Ti2HfN3 (#71), (001) face, 18.5 Å film | PBE | E_surf: 2.6 J/m2
orthorhombic TiNiSi (Pnma), (010) surface, 3.6 Å film | MACE-MPA-0 (machine-learned potential) | E_surf: 2.3 J/m2